Crystal  Space group  Case  Functional  Remark  Result
Al3Sc  Pm-3m  Rh on Al's site  LAK + defect scattering theory  not checked against measurements  specific residual resistivity (dilute limit) 20.5 μΩ cm per at.%
adsorbed P atom on the Ru(0001) surface  -  P coverage 1.7 atoms/nm², lowest-energy site  r2SCAN+rVV10 on rescaled rev-vdW-DF2 geometries  the same calculation in rev-vdW-DF2 missed its lab check on pure metals  E_ads(P) vs. PH3(g) − 3/2 H2(g) (exothermic if < 0) -2.28 eV
gas-phase dissociative ionization e⁻ + TiCpF2 → TiF2 + Cp⁺ + 2 e⁻  -  -  r2SCAN-D4//ωB97X-D3(BJ)  not checked against measurements  thermodynamic energy threshold E_thr at 0 K 12.30 eV
amorphous Ga2O3  -  Ga atom (with a share of the trapped electrons; neighbours O at 1.83, 1.89 and 1.97 Å; nearest metal Ga at 2.45 Å; 1.73 Å from the defect) at an O vacancy (charge 0; the missing O was bonded to 3 Ga; nearest metals Ga at 1.3 Å, Ga at 1.7 Å, Ga at 3.0 Å, Ga at 3.2 Å and Ga at 3.3 Å)  LAK on r2SCAN geometries  such values missed their lab check; a learned potential made the glass; includes a lasting rearrangement of the glass  ⁷¹Ga NMR quadrupolar coupling parameter C_Q -34.8 MHz; asymmetry parameter of the nuclear quadrupole interaction 0.23
Ge  -  molybdenum at a substitutional site (Mo_Ge), total spin moment of 2 μB in the 0 charge state and 1 μB in the -1 charge state  HISS  the spin is unsure; such values missed their lab check  reorganization energy in charge state 0, from the optimized geometry of charge state -1 0.06 eV; Huang–Rhys factor for lattice relaxation after the charge-state change -1 → 0, evaluated in charge state 0 3.0; effective phonon energy ħΩ in charge state 0, along the 0/-1 configuration coordinate 21 meV; reorganization energy in charge state -1, from the optimized geometry of charge state 0 0.07 eV; Huang–Rhys factor for lattice relaxation after the charge-state change 0 → -1, evaluated in charge state -1 3.0; effective phonon energy ħΩ in charge state -1, along the 0/-1 configuration coordinate 22 meV
amorphous InGaZnO4  -  In atom (bonded to 5 O; 3.99 Å from the defect) at an O vacancy (charge 0; the missing O was bonded to 2 In and 1 Zn; nearest metals Zn at 1.7 Å, In at 1.8 Å, In at 2.2 Å, Zn at 2.7 Å and Zn at 3.1 Å)  LAK on r2SCAN geometries  such values missed their lab check, which had only other elements; a learned potential made the glass  indium-115 quadrupolar coupling C_Q 318 MHz
Zn/Ti co-substituted AlN in the layered hexagonal phase, kept flat, with cation-site fractions of 4.17% and 4.17%, respectively  -  zero external stress, random alloy modelled by one Al44Zn2Ti2N48 SQS  r2SCAN+rVV10  -  average AIM (Bader) charge of Al 2.53 e; average AIM (Bader) charge of Zn 1.16 e; average AIM (Bader) charge of Ti 2.07 e; average AIM (Bader) charge of N -2.45 e
B-Nb2O5  -  substitutional magnesium impurity at the niobium site (Mg_Nb)  HSE06  a charge may not be stable  ZPL position for electron capture by a center of charge -2 2.73 eV; lattice relaxation energy for electron capture by the -2 charge state 1.93 eV; mean energy of the phonons coupled to electron capture by a center of charge -2 56 meV; lower limit of the Huang-Rhys parameter for electron capture at q = -2 34.6; classical electron capture barrier ΔEb (initial charge -2) 0.08 eV
amorphous indium-gallium oxide (1:5 In:Ga)  -  In atom (bonded to 6 O; 3.74 Å from the defect) at interstitial H (charge +1; as a hydroxyl; nearest metals Ga at 2.3 Å, Ga at 2.4 Å, Ga at 2.5 Å, Ga at 2.8 Å and Ga at 3.4 Å)  LAK on r2SCAN geometries  such values missed their lab check, which had only other elements; a learned potential made the glass; includes a lasting rearrangement of the glass; the sign means little, as η is near 1  indium-115 quadrupolar coupling C_Q 107 MHz
Si  -  manganese at a substitutional site (Mn_Si), charge 0, spin 3/2, about C3v symmetry, nucleus: Si with 4 Si at 2.34 to 2.36 Å, 5.92 Å from the atom with the most spin, mean of 3 alike  HSE06  may be spin-contaminated; the isotropic part lacks core polarization  ²⁹Si HFC Axx (principal value of smallest magnitude) -2.39 MHz; ²⁹Si A-tensor principal component of second-largest magnitude -2.50 MHz; largest-magnitude principal value of the ²⁹Si hyperfine tensor -3.55 MHz
a free-standing (100) film of 6 cation layers cut from polar orthorhombic (Pca21) Hf0.5Zr0.5O2  -  polar axis c, Hf and Zr in alternate planes, 1×2 cell, bare, doped with 2 La for Hf and 1 O vacancy per 51 Å² cell, dopants in the middle layers  PBEsol on r2SCAN+rVV10 geometries  not checked against measurements; the doped film is only metastable; its sign can depend on which middle layer the dopants took  change with doping in E_vac(high) − E_vac(low), with high and low denoting the faces as ranked before doping -0.67 eV
diffusion of the Ni self-interstitial along the (111) twin boundary in MnP-type NiSi  -  -  PBEsol  not checked against measurements  point-defect segregation energy from bulk NiSi (negative if exothermic) -1.21 eV
SiO2 on a Si(001) substrate (model #2)  -  Si dangling bond (backed by three Si, a model of the Pb1 centre) near the interface, 1.1 Å into the Si from interface 2, total charge +1, reaction: Si-H + H in a bond of the channel → bare Si + H2  r2SCAN + transition-state theory with a kT/h prefactor  one path at one site in one model; the same calculation in HSE06 missed its lab check  log10 of the ZPE-corrected forward rate constant in s⁻¹ at 125 °C 2.8; log10 of the ZPE-corrected forward rate constant in s⁻¹ at 400 °C 7.1; log10 kr (s⁻¹, ZPE-corrected, T = 125 °C) 6.7; log10 kr (s⁻¹, ZPE-corrected, T = 400 °C) 9.5
m-HfO2  -  substitutional sulfur impurity at the oxygen site (S_O), charge +3, spin 1/2, on the O site with 3 Hf at a mean 2.08 Å, about C1 symmetry, nucleus: S with 2 O at 1.70 to 1.98 Å and 3 Hf at 2.49 to 2.84 Å, part of the defect and with the most spin  DD-PBE0 on HSE06 geometries  this charge is never the stable one; the isotropic part lacks core polarization  isotropic ³³S hyperfine constant 221 MHz; uniaxial hyperfine constant (A∥ − a)/2 of sulfur-33 51.6 MHz
monoclinic (P21/c) ZrO2 with In on 6.25% of the cation sites and compensating vacancies on 1.56% of the O sites  -  clamped to the polar phase's (111) plane at +2% biaxial strain, in its own lowest orientation, one quasi-random Zr30In2O63 cell  r2SCAN  not checked against measurements  average clamped static dielectric constant 21.2; out-of-plane static permittivity at fixed strain, long axis about 55° and twofold axis about 55° from the film normal, with the normal inside the obtuse monoclinic angle 21.7; mean electronic dielectric constant 4.94; lowest eigenvalue of the clamped static dielectric tensor 18.0; intermediate principal static dielectric constant (strain-clamped) 22.3; highest principal static k value at fixed strain 23.4
Cu  No. 225  freestanding 1.45 nm (111) film, 7 monolayers  PBEsol on rescaled r2SCAN geometries  this method missed its lab check on elements' work functions  work function Φ 4.92 eV
4H-CSi  No. 186  native silicon interstitial (Si_i), total spin moment of 1 μB in the -1 charge state and 0 μB in the -2 charge state  HISS  one charge is never the lowest (negative U); this method missed its lab check  transition level ε(-1/-2) measured from the VBM 3.28 eV; transition level ε(-1/-2) measured down from the CBM 0.40 eV
CH3CH2CHC adsorbed on Al-terminated θ-CuAl2(001)  -  -  r2SCAN+rVV10//rev-vdW-DF2  the same calculation in rev-vdW-DF2 missed its lab check  ΔEf [CH4(g)/H2(g) reference] 3.68 eV
the gas-phase dissociation GeHCl → GeH + Cl  -  -  PBE0-D3(BJ)//ωB97X-D3(BJ)  not checked against measurements  bond strength (BDE, 0 K) 4.04 eV
H-terminated Si0.5Ge0.5(100)-(2×1) (one H per dimer atom)  -  surface Si atom (bonded to Si and 2 Ge, and to O of the adsorbate; level with the adsorbate-free surface's top heavy atom) beside reacted EtCOOH (turned into C3H7O2 (with H from the slab, on Si)), adsorption density 0.82 nm⁻²  r2SCAN+rVV10  one random arrangement of the alloy; other products may be lower  length of the Si–Si bond 2.37 Å; shortest Si-Ge bond distance 2.39 Å; maximum Si–Ge bond length 2.44 Å; length of the Si-O bond to the adsorbed species 1.66 Å
a-In–Ga–Zn–O with cation ratio In:Ga:Zn = 1:4:1  -  Ga atom (neighbours O at 1.83, 1.86 and 1.89 Å; H at 1.56 Å; nearest metal Zn at 2.99 Å; 1.56 Å from the defect) at interstitial H (charge -1; as H on metal; nearest metals Ga at 1.6 Å, Ga at 2.5 Å, In at 2.7 Å, Ga at 2.9 Å and Ga at 3.4 Å)  LAK on r2SCAN geometries  such values missed their lab check; a learned potential made the glass; usually not the lowest form at this charge  ⁷¹Ga NMR quadrupolar coupling parameter C_Q -20.7 MHz; asymmetry parameter of the nuclear quadrupole interaction 0.79
Be,O-codoped wurtzite AlN with 4.17% of the cation sites occupied by Be and 4.17% of the anion sites by O  -  zero external stress, random alloy modelled by one Al46Be2N46O2 SQS  PBEsol  not checked against measurements  unit-cell edge length a 3.106 Å; lattice constant c 4.960 Å
CH3CHC(O)CCHCHC adsorbed on Ir(111)  -  -  rev-vdW-DF2  this method missed its lab check  formation energy referenced to gas-phase CH4, H2O and H2 6.68 eV
aqueous cleavage of the Ge-S bond of Ge(OH)3-SGeH3 (a cluster model of sulfur-passivated germanium) by OH⁻  -  3 added explicit waters, c(etchant) = 1 mol/L, along the associative path  LC-ωPBE-D3(BJ)/SMD//B3LYP-D4  this method missed its lab check  Gibbs free energy of the reactant complex relative to the separated reactants at 25 °C -7.3 kJ mol⁻¹; G_rel of the 1st TS (forming Ge–O bond, 25 °C, zero at separated reactants) 39.2 kJ mol⁻¹; free energy of the adduct intermediate relative to the isolated reactants at 25 °C 1.2 kJ mol⁻¹; free energy of the second transition state (Ge–S bond breaking) relative to the isolated reactants at 25 °C 11.8 kJ mol⁻¹; G_rel of the product complex (25 °C, reference: infinitely separated reactants) -17.4 kJ mol⁻¹
Cu2O(100) with 5.6 bridging OH per nm² (a model of copper's native oxide)  -  tricarbonyl(trimethylenemethane)ruthenium adsorbed on a full inhibitor layer of butylphosphonic acid (bound by BuPO3H2 + OH* → PC4H10O3* + H2O; 5.6 per nm²), less one molecule per cell,, 1.43 nm² cell  optB88-vdW//r2SCAN+rVV10  not checked against measurements; the reference layer relaxed to a lower form  molecular adsorption energy, E(surface + molecule) − E(surface) − E(molecule) -0.83 eV
gas-phase ion-pair formation e⁻ + n-C6H14 → nBu⁺ (rearranged) + C2H5⁻ + e⁻  -  parent molecule: hexane  r2SCAN-D4//ωB97X-D3(BJ)  not checked against measurements  thermodynamic energy threshold E_thr at 0 K 10.85 eV
the gas-phase reaction Mg(C5Me5)2 → Mg(C5Me5) + C5Me5  -  -  a collision-limit estimate on PBE0-D3(BJ)  not checked against measurements  upper-limit estimate of log10(k∞ / s⁻¹) at T = 200 °C -11.9; upper-limit estimate of log10(k∞ / s⁻¹) at T = 300 °C -6.0; upper-limit estimate of log10(k∞ / s⁻¹) at T = 400 °C -1.9
bare wurtzite ZnO(10-10)  -  etch step HF(g) → F (on 1 Zn) + H (on 1 O) (HF splitting its H-F bond, starting over Zn and O), 1.34 nm² cell  HSE06-D3(BJ)//r2SCAN+rVV10  not checked against measurements  product energy relative to the separated reactants -1.47 eV
Si–Cl bond cleavage in SiCl3-Cl by HF in aqueous solution  -  3 added explicit waters, c(etchant) = 1 mol/L, along the associative path  B3LYP-D4/C-PCM  this method missed its lab check  G(top) − G(bottom) at 25 °C for the two points that set the ωB97M-V barrier 65.3 kJ mol⁻¹
HfZrO4  Pc  Pt on Hf's site, net spin 1 μB at charge -1 and 0 μB at charge -2, in a metastable form at charge -2  r2SCAN  such values missed their lab check  reorganization energy in charge state -1, from the optimized geometry of charge state -2 1.25 eV; Huang–Rhys factor for lattice relaxation after the charge-state change -2 → -1, evaluated in charge state -1 39; effective phonon energy ħΩ in charge state -1, along the -1/-2 configuration coordinate 27 meV; reorganization energy in charge state -2, from the optimized geometry of charge state -1 1.41 eV; Huang–Rhys factor for lattice relaxation after the charge-state change -1 → -2, evaluated in charge state -2 40; effective phonon energy ħΩ in charge state -2, along the -1/-2 configuration coordinate 31 meV
alpha-Al2O3  R-3c  La on Al's site, neutral, La relaxed off the site  HSE06  -  on-site force constant of La along the softest direction 15.6 eV/Å²; intermediate principal on-site spring constant k_mid of lanthanum 36.0 eV/Å²; La self-force constant along the stiffest principal axis 36.0 eV/Å²
5-layer stack of BN in Ab Ca Bc Ca Ac stacking  -  sites labeled bottom to top, uppercase for anions and lowercase for cations  optB86b-vdW  not checked against measurements  valence-band maximum (VBM) vs. vacuum above the slab -5.914 eV; conduction band minimum relative to the top vacuum level -1.718 eV